Computed values

AuSnSb in F-43m by HSE12s → DOS near E_F (about ±0.4 eV) 0.303 states/eV per atom
ZnTiN2 in I-42d, neutral Zn-on-Ti antisite, 40-atom cell, from the pure elements by DFT-HSE06 (remark: doubtful: it includes the strain energy of another functional's geometry) → defect formation energy 7.84 eV
Cu2Sb-type MnAlGe in P4/nmm, In substituting for Al, 1 in 8 by DFT-r2SCAN → substitution energy E_sub 0.90 eV
NpIrSn(10-10) in P-62m, d_slab = 19.0 Å by optPBE-vdW (remark: doubtful: it includes the strain energy of another functional's geometry) → E_surf 1.36 J/m²
Ca2Ni12P7 in P-6 by HSE03 → DOS near E_F (about ±0.4 eV) 0.419 states/eV per atom
1T-VSe2 in P-3m1, Sc substituting for V, 1 in 9 by HSE06+D3(BJ) (remark: doubtful: it includes the strain energy of another functional's geometry) → substitution energy E_sub -1.96 eV
V9Zn2Si16 in P1, dopants far apart by BEEF-vdW (remark: doubtful: it includes the strain energy of another functional's geometry) → pair interaction energy E_int (negative values indicate attraction) 0.172 eV
CaLa2Ru(100) in C2/m, d_slab = 6.3 Å by r2SCAN+SOC → DOS near E_F (about ±0.2 eV) 0.790 states/eV per atom